* monoclinic HfAu4Zn (space group C2/m), (20-1) surface plane, a half layer of Au2Zn termination above Au: r²SCAN directionally averaged tensile surface stress 0.9 N/m